DFT results

Formula, Space group, Method, Remark, θD from elastic constants [K]
AgY2Mg, P4/mmm, PBEsol, -, 264.6
Ni2CoMoSi5, Imm2, PBEsol, -, 488.8
Cu4Au5Pd, Cmmm, SevenNet-0 (machine-learned potential), -, 174.7
NiAg4Fe5, Pmmm, EAM (force field), -, 224.9
CoAsP, P21/c, MACE-MPA-0 (machine-learned potential), -, 535.6
Al6NiCu5, P2/m, MACE-MPA-0 (machine-learned potential), doubtful: it relaxed to a cell whose proportions differ from the given one's by over 8%, 387.6
BiIn2Au2, Cmc21, PBEsol, -, 129.9
Bi3K4SbS4Se4, Cm, PET-MAD-S 1.6 (machine-learned potential), -, 207.9